Computed values

* tetragonal Bi3IO4 (P4/mmm): DFT-HSE06 calculated E_gap 2.14 eV
* fcc Cu: r2SCAN+rVV10 density of states within about 0.2 eV of the Fermi energy 0.284 states/eV per atom, average band velocity magnitude at EF 11.41 10⁵ m/s, isotropically averaged Drude plasma energy 9.300 eV, orientation-averaged ρλ product 6.524 10⁻¹⁶ Ω m² [experiment: plasma energy = 8.9 eV]